DFT results

| Formula | Case | Functional | Remark | Lower bound on the orders of magnitude by which uptake is faster on Ru(0001) than on SiOCH at 150 °C | Upper end of the range of log10(rate on Ru(0001) / rate on SiOCH) for uptake at 150 °C |
|---|---|---|---|---|---|
| bare Ru(0001) vs. methylated a-SiO₂ as a SiOCH model (2.8 nm⁻² Si-CH₃, 1.4 nm⁻² OH) | initial uptake of (2,4-dimethylpentadienyl)(ethylcyclopentadienyl)ruthenium after the inhibitor aniline (100 Pa; a full layer wherever it stays), at 10 Pa precursor | transition-state theory on rev-vdW-DF2//r2SCAN+rVV10 (no better than guessing on published processes) | this method missed its lab check on sticking probabilities; first steps on ideal surfaces, not a film's selectivity; one patch of a glass that a learned potential made; the limits are for a further step that takes 1 s or no time; the slab may have a lower form; this approach missed its lab check on selectivity; uptake on Ru(0001) may be too high; uptake on SiOCH is rough | 11.8 | 13.2 |